Computed values

At the r2SCAN level, an O atom (bonded to 1 In, 1 Ga and 1 Zn at 1.80 to 2.10 Å) in amorphous InGaZnO4 of low density (4.75 g/cm³) (defect-free, quenched sample 2) (remark: such values missed their lab check; a learned potential made the glass) shows a ¹⁷O quadrupolar coupling constant C_Q of 3.44 MHz and an asymmetry ηQ of the quadrupole coupling tensor of 0.89.